Calculated properties

| compound | space group | method | remark | result |
|---|---|---|---|---|
| SrPtGa | Pnma | r²SCAN | - | bulk modulus B$_0$ 77 GPa |
| Rh(001)/La$_2$O$_3$(0001) stack | - | r2SCAN+rVV10 | - | interfacial spacing d 1.69 Å |
| Zr3Ir on amorphous SiO2 | - | r2SCAN with HSE06 band edges | a learned potential made the glass; doubtful | hole injection barrier 5.69 eV |
| fcc Al(110) grown on tetragonal Ag$_4$SiO$_4$(110), lattice match 3 | - | r2SCAN+rVV10 | this method failed a lab check: work of separation | work of separation 2.58 J/m2 |